Compound; System; Theory; Remark; ⁶⁹Ga nuclear quadrupole coupling eQV_zz/h [MHz]; Atomic spin population (Voronoi partitioning) [electrons]
GaN; substitutional aluminum on the gallium site adjacent to substitutional magnesium on the gallium site, charge 0, spin 1/2, about C1 symmetry, nucleus: Ga with 4 N at 1.91 to 1.96 Å, 5.0 Å from the atom with the most spin; PBEsol on HSE06 geometries; "may not be the lowest state of this charge; not fully relaxed; the cell is far too small for this state; not a gapped ground state in this method"; -10.7; 0.001